Calculated properties

- chalcopyrite zinc silicon arsenide in I-42d, vanadium-on-Si substitution, sublattice concentration 1/8: CAM-B3LYP calculated occupied-unoccupied gap 3.470 eV, total spin magnetic moment of the cell 1 Bohr magnetons, maximum site-projected spin moment 1.284 Bohr magnetons
- Al4Co3 in R-3m, (10-11) face, d_slab = 10.2 Å: EAM (force field) surface energy γ 2.4 J m-2
- indium antimonide (InSb) in P4_2/mnm, (0 0 1) face, d_slab = 11.6 Å: GGA-PBEsol ionization potential 4.5 eV [lab value: InSb (F-43m): ionisation energy = 4.9 eV]
- Cu4Pt, slab model of the (001) surface, approximately 7 Å thick, with Ag on the outermost Cu sites: r²SCAN electronic DOS in a window of about ±0.2 eV centered on the Fermi energy 0.319 states/eV per atom
- CaLa4Mg5 in P4/mmm, (1 0 1) face, d_slab = 15.4 Å: r²SCAN electronic DOS in a window of about ±0.2 eV centered on the Fermi energy 1.004 states/eV per atom
- AgCuMn2Se8Sn2Zn2 in C2: r²SCAN magnetic moment 0.5 μB per atom
- BaAuAgGe2 in I-4m2, neutral Au vacancy, 25-atom cell, from the pure elements: HSE (remark: doubtful: it includes the strain energy of another functional's geometry) E_f 1.2 eV
- Ba3O9Ta2Zr in P4/mmm, neutral interstitial Zr (Zr_i), 30-atom simulation cell: WC electronic DOS in a window of about ±0.4 eV centered on the Fermi energy 0.258 states/eV per atom
- CoPRh in P4/nmm: PET-OMat-S (machine-learned potential) bulk modulus K 224 GPa
- BaSrSi in F-43m, (110) surface, 5.5 Å film: MS-B86bl electron affinity 1.8 eV
- ordered AlP0.4As0.2Sb0.4 in R3m, (11-20) face, d_slab = 6.1 Å: GGA-PBEsol surface energy γ 0.7 J m-2
- Cd5S2Te3 in Imm2, (100) surface, 6.6 Å film: HISS calculated energy gap 2.7 eV